amorphous InGaZnO4, O atom (bonded to 2 In, 1 Ga and 1 Zn; 2.90 Å from the defect) at interstitial H (charge +1; as a hydroxyl; nearest metals Zn at 2.3 Å, Zn at 2.3 Å, Zn at 2.6 Å, Zn at 2.6 Å and In at 2.8 Å)
functional: LAK on r²SCAN geometries
remark: such values missed their lab check; a learned potential made the glass
C_Q (e²qQ/h) of ¹⁷O: -1.98 MHz